First-principles data

r²SCAN+U run on SnMnY2O6 in R3, No. 146 finished: electron effective mass = 0.46 electron masses
r²SCAN+rVV10 run on YH2Cl in R-3m finished: electron effective mass = 1.00 electron masses
r2SCAN run on Ag3(NO3)2(SCN) in P-1 finished: electron effective mass = 1.30 electron masses
r²SCAN+rVV10 run on C10H12I2N2 in P-1, No. 2 finished: electron effective mass = 6.00 electron masses